compound & symmetry & system & theory & remark & result & experimental value \\
\hline
Mn₆In₂CN & P4/mmm & - & PET-OMat-S (machine-learned potential) & - & G_H 41.48 GPa; Young's modulus (Voigt–Reuss–Hill average) 104.9 GPa; elastic constant C11 127.1 GPa; elastic constant C12 49.47 GPa; elastic constant C13 48.20 GPa; elastic constant C33 120.4 GPa & - \\
ScYO₃ & P3m1 & at 10 GPa & DFT-PBEsol & without LO-TO splitting & highest optical phonon frequency at Γ 584 cm⁻¹ & - \\
PbSc₂ZrO₆ & P2₁/c & - & DFT-PBEsol & - & D_calc 5.500 g/cm3; mean NN distance 2.022 angstrom; cell length a 10.38 angstrom; b lattice parameter 5.156 angstrom; c 5.509 angstrom; β (conventional cell) 97.41 deg & - \\
CrFePd₂P₂ & P-62m & - & DFT-PBEsol & - & N(E) within ~0.4 eV of E_F 0.727 states/eV per atom; spin polarization around the Fermi energy -35.95 %; highest spin magnetic moment among all atomic sites 2.721 μB & - \\
LaScBr₄Cl₂ & Pm & +1.5% uniaxial strain along [001] & DFT-r2SCAN & - & volume per atom 32 Å³ per atom & - \\
Cu₂GaScO₄ & P-3m1 & on the lattice of Cu2GaAlO4 & MACE-MPA-0 (machine-learned potential) & - & elastic constant C44 13.38 GPa & - \\
La₂TiFeO₆ & P4/mmm & - & DFT-PBE & - & magnetic moment per atom 0.3 Bohr magnetons per atom & - \\
TaNbAsP & Imm2 & - & DFT-PBE & doubtful: the k-mesh, or the interpolation on it, may be too coarse & N(E) within ~0.2 eV of E_F 0.149 states/eV per atom & - \\
ordered Ta₀.₅Nb₀.₅O₂ & Pmmm & - & DFT-r2SCAN & - & cell length a 2.882 angstrom; b lattice parameter 7.002 angstrom; c 7.008 angstrom; D_calc 7.934 g/cm3; mean NN distance 2.005 angstrom; minimum first-shell distance around O 1.979 angstrom & - \\
SnGe₅ & I-4m2 & - & revTPSS & - & volume per atom 25 Å³ per atom & - \\
TiGeSi₂O₈ & Immm & -1% biaxial strain in the (100) plane & MACE-MPA-0 (machine-learned potential) & - & volume per atom 9 Å³ per atom & - \\
CuPt-ordered In₀.₅Ga₀.₅Sb & - & -2.4% biaxial strain in the (0001) plane, other dimensions held & PET-MAD-S 1.6 (machine-learned potential) & without LO-TO splitting & highest optical phonon frequency at Γ 215 cm⁻¹ & - \\
monoclinic CoSb₂ & - & +1.2% uniaxial strain along [100] & DFT-PBEsol & - & N(E) within ~0.4 eV of E_F 0.281 states/eV per atom; E_strained − E_unstrained 1.344 meV per atom; uniaxial tensile stress (negative in compression) 1.994 GPa & - \\
ordered PbS₀.₄Se₀.₆ & R-3m & +0.5% uniaxial strain along [11-20] & DFT-PBE & - & E_strained − E_unstrained 0.121 meV per atom; uniaxial tensile stress (negative in compression) 0.283 GPa & - \\
TaSbO₅ & I4mm & at 5 GPa & DFT-PBEsol & - & volume strain ε_V -3.896 % & - \\
TiInP2 & P4/mmm & - & DFT (LDA) & - & enthalpy of formation -0.4 eV atom⁻¹ & - \\
Mo₂Fe₂NiSi₄ & P3m1 & - & DFT-PBE & - & N(E) within ~0.2 eV of E_F 0.825 states/eV per atom & - \\
ZrSi₃CGe₃ & Pmm2 & - & PET-OMAD-S (machine-learned potential) & - & lowest zone-center optical phonon frequency (negative if imaginary) 50.83 cm⁻¹ & - \\
cubic PbZrO₃ & Pm-3m & - & DFT-HSE06 & - & theoretical minimum vertical band gap 3.463 eV & - \\
ordered In₀.₂Al₀.₈P & R3m & -3% uniaxial strain along [0001] & DFT-PBE & - & theoretical minimum vertical band gap 1.836 eV & - \\
Sn₃Ge₄Te₇ & C2/m & - & DFT (LDA) & doubtful: it includes the strain energy of another functional's geometry & enthalpy of formation -0.1 eV atom⁻¹ & - \\
Pb3S2Se & I4/mmm & +2.4% biaxial strain in the (001) plane & DFT-PBE & - & lowest zone-center optical phonon frequency (negative if imaginary) -67.66 cm⁻¹ & - \\
TiO₂ & Pnma & +2.25% shear strain between [100] and [010] & PBEsol+U & - & theoretical minimum vertical band gap 3.637 eV & unstrained TiO2 (anatase, I41/amd): smallest direct gap = 3.5 eV \\
TiGeO₄ & P-42₁m & - & DFT (LDA) & - & average electron effective mass 1.34 m_e & - \\
LaBiAl₂O₆ & R32 & - & DFT (LDA) & doubtful: it includes the strain energy of another functional's geometry & enthalpy of formation -3.0 eV atom⁻¹ & - \\
GeSe2 & - & sheet & DFT-PBE & doubtful: the smearing may have much effect on the result & average in-plane Young's modulus of the sheet 46.91 N/m & - \\
Li₃As₂SbO₆ & C2/m & - & DFT-r2SCAN & - & average electron effective mass 0.43 m_e & - \\
HgSiBi₂ & P3m1 & at 3 GPa & DFT-r2SCAN & doubtful & Fermi velocity averaged over the Fermi surface 4.979 10⁵ m/s & - \\
YAl2InN4 & I-4m2 & - & r²SCAN+SOC & - & theoretical band gap E_g 1.6 eV & - \\
PbHgSeTe & P6₃mc & - & DFT-HSE06 & - & theoretical minimum vertical band gap 1.031 eV & - \\
KMgSb & P4/nmm & on the lattice of KMgBi & DFT-PBEsol & - & theoretical band gap E_g 1.2 eV & - \\
LaYGa₂O₆ & P4/mmm & - & DFT-r2SCAN & - & average electron effective mass 0.55 m_e & - \\